galena (PbS) (space group Fm-3m), Bi on Pb's site, with the pure elements as reservoirs
functional: rev-vdW-DF2 with HSE06 band edges
remark: not checked against measurements
defect formation energy with EF halfway between the VBM and CBM: 0.49 eV
defect charge state q (EF at midgap): 1 e